Simulation summary

O$_4$TaTi [Cmmm, No. 65] by WC → enthalpy of formation -3.13 eV atom⁻¹